Simulation summary

[r2SCAN+rVV10//rev-vdW-DF2] breakup of surface-bound P2 into 2 adsorbed P on Mo3Si(110) terminated by Si (remark: the same calculation in rev-vdW-DF2 missed its lab check; a bond is so stretched that an adsorbate may be little more than its pieces): intrinsic activation energy of the surface step, from the adsorbed reactant = 0.26 eV
[r2SCAN+rVV10] NH2/NH-terminated amorphous Si3N4 (4.3 NH2/nm², 4.3 NH/nm²), reaction N-H* + HfCl4 → N-HfCl3* + HCl at a full inhibitor layer of acetic acid (bound by AcOH + NH2* → C2H3O2* + NH3; 4.3 per nm²), less one molecule per cell,, 1.16 nm² cell (remark: one patch of a glass that a learned potential made; the slab has a lower form): q_Bader of the reacting N atom at the transition state = -2.15 e, q_Bader of the reacting H atom at the transition state = 0.37 e, q_Bader of the reacting Hf atom at the transition state = 2.53 e, q_Bader of the reacting Cl atom at the transition state = -0.39 e
[r2SCAN with HSE06 band edges] GeSi3 (P-4m2), Pd on Si's site, an ordered alloy, on the 1c site with 4 Si neighbours at a mean 2.36 Å (remark: this method missed its lab check on levels): zero-phonon line for electron capture in charge state +1 = 0.62 eV
[ωB97M-V/SMD//B3LYP-D4] first transition state in the aqueous cleavage of the Si-N bond of Si(OSiH3)3-NHSiH3 (a cluster model of silicon oxynitride) by water, 3 further explicit waters, in pure water, associative path; at this point: Si-O forms: Wiberg index of the scissile Si–N bond to the leaving group = 0.76, charge of the central Si in Knizia's intrinsic atomic orbital scheme = 1.83 e, IAO atomic charge on the departing N atom = -1.16 e, Wiberg bond order (WBO) of the forming silicon–oxygen bond = 0.23
[ωB97M-V//ωB97X-D3(BJ)] gaseous InMe3(NHMe2), name: (dimethylamine)trimethylindium: ΔE_relax (cation, neutral geometry → cation geometry) = -1.05 eV
[DFT (r2SCAN)] a-InZnO (In:Zn = 1:3), O atom (of a hydroxyl; neighbours Zn at 2.05 Å (which has 4 O), Zn at 2.06 Å (4 O), Zn at 2.08 Å (5 O); H at 0.985 Å; 0.98 Å from the defect) at interstitial H (charge +1; as a hydroxyl; nearest metals Zn at 2.5 Å, Zn at 2.5 Å, Zn at 2.6 Å, Zn at 2.6 Å and Zn at 2.6 Å) (remark: not checked against measurements; a learned potential made the glass; includes a lasting rearrangement of the glass; without the cell's charged background, about 0.2 eV higher per unit of positive charge; with the core hole its sign may differ): initial-state contribution to the O 1s binding energy shift from the average over O atoms in the defect-free film = 0.70 eV, initial-state contribution to the O 1s binding energy shift, referenced to the same atom with no defect present = 0.89 eV
[PBEsol ΔSCF on HSE06 geometries] m-HfO2(001)/a-SiO2 heterostructure, O atom (bonded to 1 H at 0.96 Å and 3 Hf at 2.18 to 2.28 Å; bonded to the added H; 4.5 Å into the monoclinic HfO2 from the interface) at interstitial H (charge +1; 4.8 Å into the monoclinic HfO2 from the interface) in a stack (remark: atoms' shifts narrowly missed their lab check; one small model of the interface): O 1s core-level shift relative to the same atom in the defect-free structure = 2.30 eV, O 1s chemical shift due to initial-state effects, relative to the same atom in the defect-free system = 1.58 eV, final-state component of the O 1s CLS vs. the same atom in the defect-free cell = 0.72 eV
[BEEF-vdW on rev-vdW-DF2 geometries] clean cobalt (0001) surface, ordered monolayer of the thiol C4H10S (R-SH → RS* + ½ H2, R = butyl), 3.81 molecules per nm², 1 per cell (remark: not checked against measurements): energy change per molecule on reaction of the gas with the uncoated surface (negative if energy is released) = -1.43 eV, work function of the bare surface = 5.13 eV
[rev-vdW-DF2//r2SCAN+rVV10] clean GaAs(001)-c(4×4)β, reaction Zn(C2H5)2(g) → ZnC2H5* + C2H5* (dissociative adsorption) at the two atoms of one dimer (bare As and bare As), the dimer is the middle one of its block, 1.28 nm² cell (remark: r2SCAN+rVV10 missed its lab check on barriers; other bonds change too; the saddle covers only part of the step): forward reaction barrier from the adsorbed state = 1.36 eV, apparent barrier referenced to separated reactants = 0.85 eV
[DFT (r2SCAN)] interstitial H in a-InGaZnO4 at a reduced density of 4.75 g/cm³, 168-atom sample no. 2 (remark: a learned potential made the glass; the activation energy is too high, to judge by measurements): long-range migration barrier from the lowest-energy site, charge state +1 = 1.65 eV
[DFT (r2SCAN)] amorphous In-Ga-Zn oxide (In:Ga:Zn = 1:1:2), In atom (bonded to 5 O; 3.62 Å from the defect) at interstitial H (charge +1; as a hydroxyl; nearest metals Zn at 2.3 Å, Ga at 2.4 Å, Ga at 2.7 Å, Zn at 2.9 Å and Zn at 3.1 Å) (remark: such values missed their lab check, which had only other elements; a learned potential made the glass; includes a lasting rearrangement of the glass; the sign means little, as η is near 1): C_Q(¹¹⁵In) = 273 MHz, ηQ = 0.90
[DLPNO-CCSD(T)/CBS//B3LYP-D4 plus ωB97M-V/SMD solvation] NH3-mediated Si–N bond cleavage in the Si(NH2)2F-NHSiH3 cluster model of SiN_x in water, 3 further explicit waters, etchant at 1 mol/L, associative path (remark: this method missed its lab check; the change with temperature is unreliable; probably overstates the barrier, as another protonated group would leave first; ωB97M-V's Si-N barriers are far below those from measured etch rates): log10 of the Eyring rate constant per bond (s⁻¹) at 80 °C and 1 M etchant = -1.4
[PBE0-D3(BJ)//ωB97X-D3(BJ)] gas-phase dissociative electron attachment e⁻ + RhCp(PMe3) → RhCp⁻ + PMe3 (remark: not checked against measurements; a ground state's spin is unsure): 0 K thermochemical threshold energy = 1.39 eV
[HSE06 ΔSCF on r2SCAN geometries] Si, C–Sb defect pair (C_i–Sb_Si), charge -1, atom: Si with 1 C at 1.77 Å, 2 Si at 2.30 Å and 1 Sb at 2.63 Å, 1.8 Å from the defect (remark: such values missed their lab check; one k-point can split like atoms by about 0.3 eV; the frozen core may make Si's shifts 10 to 20% too large): Si 2p core-level shift relative to the perfect crystal = -0.26 eV
[r2SCAN+rVV10] Ba-doped tetragonal (P42/nmc) Hf0.5Zr0.5O2 with Ba on 3.12% of cation sites and compensating vacancies on 1.56% of O sites, clamped to the polar phase's (001) plane at -3% biaxial strain, in its own lowest orientation, one quasi-random Zr16Hf15BaO63 cell (remark: this method missed its lab check; the tetragonal cell is distorted, and is tetragonal only on average): orientationally averaged static dielectric constant, clamped cell = 27.7, static εzz at fixed strain (z along both the film normal and the fourfold axis) = 19.6, lowest eigenvalue of the clamped static dielectric tensor = 19.6, intermediate principal clamped static permittivity ε^S = 30.3, largest principal static εr at constant strain = 33.1
[DD-RSH-CAM] 2H-MoTe2 (P63/mmc), Si atom occupying a Mo lattice site (SiMo) (remark: a charge may not be stable): lower limit of the stable charge states = -2 e
[r2SCAN+rVV10] H/Ge(001)-(2×1), H-covered everywhere but the reaction site, reaction Si3H8(g) → SiH(SiH3)2* + H* (dissociative adsorption) at the two atoms of one dimer (bare Ge and bare Ge), 2.56 nm² cell (remark: not checked against measurements): adsorption energy before reaction, E(adsorbed) − E(separated) = -0.59 eV, E(product) − E(separated reactants) = -2.01 eV
[r2SCAN on PBEsol geometries] Ta54C36N10 in amorphous form, melt-quenched (remark: some light atoms bonded to each other; one sample is partly crystalline; a learned potential made the glass): rough Ta-derived fraction of the atom-projected DOS at the Fermi level = 89 %, rough C-derived fraction of the atom-projected DOS at the Fermi level = 8 %, rough N-derived fraction of the atom-projected DOS at the Fermi level = 3 %
[transition-state theory with Eckart tunneling on r2SCAN-D4//ωB97X-D3(BJ)] vapor-phase ligand metathesis of PtCl2(CO)2 with BH3 giving PtHCl(CO)2 and BH2Cl (remark: not checked against measurements; overstated, as the saddle lies below the reactants): log10 of the high-pressure-limit rate constant (cm³ molecule⁻¹ s⁻¹) at 100 °C = -10.2, log10 of the high-pressure-limit rate constant (cm³ molecule⁻¹ s⁻¹) at 200 °C = -10.9, log10 of the high-pressure-limit rate constant (cm³ molecule⁻¹ s⁻¹) at 300 °C = -11.3, log10 of the high-pressure-limit rate constant (cm³ molecule⁻¹ s⁻¹) at 400 °C = -11.5
[LAK ΔSCF on r2SCAN geometries] amorphous Al2O3 film with Mo(110) top and bottom electrodes and 6.2 × 10¹⁴ cm⁻² of extra oxygen, O atom (bonded to 2 Al at 1.73 to 1.84 Å and 1 Mg at 1.93 Å; bonded to the added Mg; 3.8 Å into the amorphous Al2O3 from the electrode's outer plane) at Mg on Al's site (2.5 Å into the amorphous Al2O3 from the electrode's outer plane) in a stack (remark: atoms' shifts narrowly missed their lab check; one small model of the interface; the stack has a lower, rebuilt form; the shift's zero is unsure by a few tenths of an eV): O 1s core-level shift (CLS) referenced to the average binding energy 3 to 5.5 Å from the metal in amorphous Al2O3 with the defect absent = -1.08 eV
[r2SCAN-D4//ωB97X-D3(BJ)] reaction Ta(SiH3)F4(g) + e⁻ → Ta(SiH3)F3⁺(g) + F⁻(g) + e⁻ (remark: not checked against measurements): 0 K thermochemical threshold energy = 9.98 eV
[DFT (r2SCAN)] amorphous Ga2O3, Ga atom (bonded to 5 O; 3.69 Å from the defect) at interstitial H (charge -1; as H on metal; nearest metals Ga at 1.6 Å, Ga at 2.8 Å, Ga at 2.9 Å, Ga at 3.0 Å and Ga at 3.2 Å) (remark: not checked against measurements; a learned potential made the glass; usually not the lowest form at this charge; without the cell's charged background, about 0.2 eV higher per unit of positive charge; with the core hole its sign may differ): initial-state contribution to the Ga 1s binding energy shift from the average over Ga atoms in the defect-free film = 0.01 eV, initial-state contribution to the Ga 1s binding energy shift, referenced to the same atom with no defect present = -0.02 eV
[HSE06+D3(BJ)//r2SCAN+rVV10] Al6 adsorbed on single-layer 1T-PtSe2, lowest form found, unreacted with the surface (remark: the same calculation in r2SCAN+rVV10 missed its lab check; a larger cell may hold a lower, longer shape; rests on an intact structure that is metastable against reacting with the surface): binding energy per atom relative to isolated adatoms (positive = bound) = 0.77 eV, Eb/n relative to isolated gas-phase atoms (positive = bound) = 2.72 eV, energy required to break up into separate 4- and 2-atom clusters on the surface = 2.05 eV
[DFT (r2SCAN)] NiSi (Pnma), freestanding 1.84-nm-thick (010)-oriented thin film, 11 atomic layers, with 3.5 O atoms/nm² adsorbed in an ordered layer on the top face, 300 K, current along [100] (remark: not checked against measurements): G_ball/W = 11.3 G₀/nm, ballistic conductance per unit area = 0.476 ×10¹⁵ S/m², Sharvin conductance per unit area relative to the bulk value = 0.736, conductivity ratio σ/σ_bulk assuming equal, constant relaxation times = 0.540, ballistic conductance normalised by that of the bare film for the same transport direction = 0.780